Computed values

When TiZrInGa intermetallic (space group P4mm) is calculated with TPSS, the formation energy is -0.42 eV per atom.

We ran HSE06 on Sr$_{4}$GeSn (space group R-3m) (remark: doubtful: it includes the strain energy of another functional's geometry) and found that its formation energy is -0.61 eV per atom.

When AuCu$_{3}$O$_{2}$ (gold copper oxide) (space group P2) is calculated with r2SCAN+rVV10, the formation energy is -0.36 eV per atom.

When Cd$_{4}$SbAsBr$_{2}$ (space group I-4) is calculated with PET-OMat-S (machine-learned potential), the formation energy is -0.41 eV per atom.

We ran rev-vdW-DF2 on Zr2Sn3S4Se6 (space group P3m1) and found that its formation energy is -0.82 eV per atom.

When ReVS3Te (space group P3m1) is calculated with rVV10, the formation energy is -0.48 eV per atom.

We ran MS-PBEl on Sc$_{3}$Ag$_{2}$Zn intermetallic (space group P4/mmm) and found that its formation energy is -0.39 eV per atom.

When KLiO (potassium lithium oxide) (space group F-43m) is calculated with rSCAN, the formation energy is -1.14 eV per atom.